First-principles data

Crystal & Symmetry & System & Method & Result & lab value \\
\hline
trigonal Mg$_{4}$CdTe$_{5}$ & P3m1, no. 156 & - & r²SCAN+rVV10 & ρ$_{calc}$ 4.18 g/cm³; decomposition energy (negative if stable) 1 meV per atom; cohesive energy 3.04 eV per atom & - \\
CuAl2-type diiron boride & - & (211) facet & RPBE & E$_{ads}$(H) from RPBE -0.58 eV; CH$_{3}$ adsorption energy using the revised PBE functional of Hammer, Hansen and Nørskov 0.67 eV; H adsorption energy minus CH$_{3}$ adsorption energy (RPBE) -1.25 eV & - \\
chalcopyrite BeSnP$_{2}$ & - & Ge substitutional on P & r²SCAN, against HSE06's band edges & acceptor CTL w.r.t. VBM 0.59 eV; min(E$_{T}$ − E$_{V}$, E$_{C}$ − E$_{T}$) for the deepest defect level 0.59 eV & - \\
triclinic Ba$_{7}$MgW$_{8}$O$_{32}$ & P1, no. 1 & non-spin-polarized & B3LYP & computed band gap 6.34 eV & - \\
hexagonal Zr$_{5}$Si$_{3}$B & P6$_{3}$/mcm, no. 193 & (21-31) facet & r²SCAN & γ$_{surf}$ 2.09 J/m² & - \\
pyrite-type MgSe$_{2}$ & - & - & r²SCAN+rVV10 & closest approach in energy of the next band to the lowest conduction band in the vicinity of the CBM 0.16 eV; effective electron mass m$_{n}$* in the direction of lowest mass 0.77 m₀; electron effective mass in the heaviest direction 0.77 m₀; magnitude of the exchange splitting of the conduction band edge 0.00 eV; interband spacing to the next-higher band at the electron band edge 0.30 eV; smallest separation ΔE$_{min}$ to the next band for near-edge hole states 0.00 eV & - \\
cubic Pr$_{7}$UN$_{8}$ & Fm-3m, no. 225 & - & r²SCAN+rVV10 & modulus of rigidity (G) 98 GPa; E 243 GPa & - \\
orthorhombic MgPtIn & Pnma, no. 62 & (111) facet & r²SCAN & E$_{vac}$ − E$_{F}$ 4.08 eV & - \\
tetragonal HfNi$_{2}$ & I4/mmm, no. 139 & - & r²SCAN & formation energy -0.38 eV per atom & - \\
tetragonal PtTe & P4$_{2}$/m, no. 84 & - & r²SCAN+rVV10 & ρ$_{calc}$ 11.26 g/cm³; decomposition energy (negative if stable) 65 meV per atom; cohesive energy 4.61 eV per atom & - \\
cubic Pb$_{15}$ZnTe$_{16}$ & Im-3m, no. 229 & (100) facet & r²SCAN & γ$_{surf}$ 0.21 J/m² & - \\
trigonal ReFeSi & P3m1, no. 156 & - & r²SCAN & maximum local moment m$_{max}$ 2.66 μB; magnetization 0.00 T; absolute value of the spin polarization at E$_{F}$ 0.00 %; energy change from FM to the most stable non-FM ordering -42 meV per magnetic atom & - \\
HfNb2C3 & Immm & - & r²SCAN & formation energy -0.80 eV per atom & - \\
double perovskite Ba2YSbO6 & Fm-3m & interstitial H & r²SCAN, against HSE06's band edges & donor level below the CBM 1.70 eV; min(E$_{T}$ − E$_{V}$, E$_{C}$ − E$_{T}$) for the deepest defect level 1.70 eV; acceptor CTL w.r.t. VBM 4.03 eV; formation energy of H_i⁺ at the VBM relative to H$_{2}$ gas -1.34 eV & - \\
orthorhombic SrRh$_{2}$Ga$_{2}$ & Fddd, no. 70 & - & r²SCAN, for its lowest face & γ$_{s}$ 1.09 J/m²; workfunction ϕ 3.15 eV & - \\
rock-salt PbSe & Fm-3m & element: Pb & r²SCAN+rVV10, harmonic & r2SCAN wavenumber of the lowest Γ-point optical phonon (negative when imaginary) 44 cm⁻¹; r2SCAN wavenumber of the highest optical mode at Γ excluding the non-analytical term 44 cm⁻¹; lowest phonon frequency at cell-doubling wave vectors from r2SCAN (negative values denote imaginary modes) 35 cm⁻¹; largest imaginary phonon frequency (r2SCAN, given as negative, 0 if none) 0 cm⁻¹; maximum phonon wavenumber at the r2SCAN level 156 cm⁻¹; r²SCAN mean phonon frequency 82 cm⁻¹ & zone-centre TO phonon 5.4 meV, or 43.6 cm⁻¹ (far-infrared reflection) \\